DFT results

IrGaO4 [I41md, no. 109]
functional: HSE06
B0: 256 GPa

Cs2SnH6 [Fm-3m, no. 225]
functional: PET-OMat-S (machine-learned potential)
B0: 11 GPa

CaMn2Si2N [I4/mmm]
functional: PBEsol
remark: not the ground state
B0: 143 GPa

Mg2Cd2SeTe3 [Amm2, no. 38]
functional: PBEsol
B0: 40 GPa

BaSrSn [F-43m, no. 216]
functional: r2SCAN
B0: 24 GPa

Fr3HBrCl [C2/m, no. 12]
functional: PBEsol
B0: 11 GPa

ScNbO4 [C2/m, no. 12]
functional: PBEsol
B0: 165 GPa

CdHgBe4S6 [P3m1, no. 156]
functional: PET-OMat-S (machine-learned potential)
B0: 70 GPa